Simulation summary

tetragonal Sc₅PtAu₄(1 0 1) slab in No. 123, 13.2 Å film by HSE03 → DOS within ~0.2 eV of EF 0.516 states/eV per atom
tetragonal Sr₂CaMg₃(1 1 0) slab in No. 123, 8.6 Å film by HSE06 → DOS within ~0.2 eV of EF 0.782 states/eV per atom
tetragonal Hf₄FeSi(1 0 1) slab in No. 124, 8.2 Å film by HSE12s → DOS within ~0.2 eV of EF 0.739 states/eV per atom
hexagonal Sc₄SnBiN₂(112̄0) slab in No. 187, 6.6 Å film by r²SCAN → DOS within ~0.2 eV of EF 0.673 states/eV per atom
Sc2RuNi in P4/mmm by HSE06 → DOS within ~0.2 eV of EF 0.306 states/eV per atom
orthorhombic La₂Rh₂Ga(1 1 0) slab in No. 64, 5.1 Å film by r2SCAN+SOC → DOS within ~0.2 eV of EF 0.823 states/eV per atom
IrNiCuAl in F-43m by PBEsol → DOS within ~0.2 eV of EF 0.483 states/eV per atom, average band velocity magnitude at EF 4.217 10⁵ m/s, VRH shear modulus G 67.80 GPa, E_VRH 184.2 GPa, elastic modulus C11 250.7 GPa, elastic modulus C12 200.5 GPa
trigonal HfZrC(112̄0) slab in No. 156, 4.9 Å film by PBEsol → DOS within ~0.2 eV of EF 0.999 states/eV per atom